Computed values

* SnZnSe2 (P6_3mc, No. 186): optB88-vdW hole mass (harmonic mean over directions) 0.618 m_e
* NaInSnF6 (P312, No. 149): MS-B86bl hole mass (harmonic mean over directions) 1.631 m_e
* CdHg2Zn2Se5 (R3m, No. 160): r2SCAN+D4 hole mass (harmonic mean over directions) 0.113 m_e
* KLiPdF6 (P312): mBEEF (remark: doubtful) hole mass (harmonic mean over directions) 7.244 m_e
* K2HgBr2Cl2 (C2/m, No. 12): LDA (remark: doubtful) hole mass (harmonic mean over directions) 1.007 m_e
* In2PbBr6 (R3, No. 146): PBEsol hole mass (harmonic mean over directions) 2.266 m_e, shear modulus (Hill average) 4.02 GPa, Young's modulus (Hill average) 10.67 GPa, elastic constant C11 14.65 GPa, elastic constant C12 8.92 GPa
* Au2SiS3 (Cmc21): SCAN+rVV10 hole mass (harmonic mean over directions) 0.575 m_e
* Fr3LuF6 (I4/m, No. 87): r2SCAN+D3(BJ) (remark: doubtful) hole mass (harmonic mean over directions) 7.666 m_e
* Sr2CaSbBr3 (P4/mmm): r2SCAN hole mass (harmonic mean over directions) 0.360 m_e
* LiHfIrSi (F-43m, No. 216): HLE17 (remark: doubtful) hole mass (harmonic mean over directions) 0.787 m_e
* ZrSnPtS4Se2 (Cm, No. 8): rVV10 (remark: doubtful: the gap is so narrow that the bands may be inverted) hole mass (harmonic mean over directions) 0.437 m_e
* Ba2Ga2Al2Se5S3 (P1, No. 1): PBEsol hole mass (harmonic mean over directions) 0.622 m_e, shear modulus (Hill average) 17.25 GPa, Young's modulus (Hill average) 43.79 GPa, highest zone-centre vibration of the computed cell 446.1 cm⁻¹, energy of mixing from BaGaAlS4 and BaGaAlSe4 in the P4/nbm structure 5.290 meV/atom, Poisson's ratio (Hill average) 0.269
* BeAl2SiN4 (I-42m, No. 121): r2SCAN (remark: doubtful) hole mass (harmonic mean over directions) 0.727 m_e
* Ca4AsS2Cl (I4/mmm, No. 139): WC hole mass (harmonic mean over directions) 0.479 m_e
* NaHgBiF6 (P3, No. 143): vdW-DF3-opt1 hole mass (harmonic mean over directions) 2.005 m_e
* ZrGeSiN4 (Imma, No. 74): MS0 (remark: doubtful) hole mass (harmonic mean over directions) 0.692 m_e